Calculated properties

According to GGA-PBEsol, SnGaZr4N2 (P-6m2) has a formation energy from the elements of -1.28 eV per atom.

According to HSE, ordered W0.75Mo0.25 (Cmmm) has a formation energy from the elements of 0.00 eV per atom.

At the GGA-PBEsol level, Tl4HgCd3Cl4 (I-42m) shows a formation energy from the elements of -0.53 eV per atom.

At the GGA-PBEsol level, CaMgRa2Se4 (P2/m) shows a formation energy from the elements of -1.68 eV per atom.

At the GGA-PBEsol level, PdNiLa2 (P4/mmm) shows a formation energy from the elements of -0.44 eV per atom.

At the rVV10 level, AlZnIrTi (F-43m) shows a formation energy from the elements of -0.62 eV per atom.

According to MACE-MPA-0 (machine-learned potential), Mo3Ta4 (I4/mmm) has a formation energy from the elements of -0.18 eV per atom.

According to r²SCAN, In7P2As5 (R3m) has a formation energy from the elements of -0.38 eV per atom.

At the PET-OMat-S (machine-learned potential) level, LiCo6P4 (P-6m2) shows a formation energy from the elements of -0.66 eV per atom.

At the SCAN level, PtPdGe (P4/nmm) (remark: doubtful: it includes the strain energy of another functional's geometry) shows a formation energy from the elements of -0.54 eV per atom.

According to r2SCAN+SOC, In4N2PAs (P3m1) has a formation energy from the elements of -0.04 eV per atom.

According to PET-OMat-S (machine-learned potential), ZnSc2Nb3 (P4/mmm) has a formation energy from the elements of 0.10 eV per atom.

According to DFT-LDA, Pt2TaZn (Pmm2) (remark: doubtful: it includes the strain energy of another functional's geometry) has a formation energy from the elements of -0.50 eV per atom.

According to DFT-LDA, alpha-Ga4GeO8 (C2/m) (remark: doubtful: it includes the strain energy of another functional's geometry) has a formation energy from the elements of -2.10 eV per atom.

At the MS2 level, SnCsSbBr6 (P312) (remark: doubtful: it includes the strain energy of another functional's geometry) shows a formation energy from the elements of -1.04 eV per atom.

At the r2SCAN+SOC level, Ti5Mo (P-3m1) shows a formation energy from the elements of 0.04 eV per atom.